{"compound": "hcp Cd", "system": "under 6 GPa", "method": "r2SCAN+SOC", "density of states within about 0.2 eV of the Fermi level [states/eV per atom]": 0.268}